GGA-PBEsol gives MgCdZn₃Se₅ (space group Imm2) a polycrystalline transverse sound velocity of 2.079 km/s and a Debye temperature from elastic constants of 240.1 K.
DFT-LDA gives Hf₂CN (space group P4/mmm) a polycrystalline transverse sound velocity of 3.957 km/s and a Debye temperature from elastic constants of 575.3 K.